Computed values

| Crystal | System | Functional | Remark | Result |
|---|---|---|---|---|
| reaction Rh(EtCp)(chd)* → Rh(cyclo[CH2CHCHCHCHCH])(EtCp)* + H* on Rh(211) precovered with 1.1 (EtCp) per nm² | 1.78 nm² cell, chd: 1,3-cyclohexadiene | rev-vdW-DF2 | - | dTS(C-H), breaking bond 1.51 angstrom; magnitude of the imaginary vibrational wavenumber at the saddle point, slab kept rigid 850 cm⁻¹; transition-state net Bader charge of the adsorbate -0.38 e; ZPE correction to the forward barrier -0.17 eV |
| [TiF(OH)(H₂O)₄]²⁺/[TiF(OH)(H₂O)₄]⁺ redox pair in water | - | PBE0-D3(BJ)/SMD//B3LYP-D4 with 12 explicit outer waters | the method's mean absolute error on like measurements is 0.19 V; a structure keeps a stray imaginary mode | standard reduction potential on the SHE scale 0.11 V |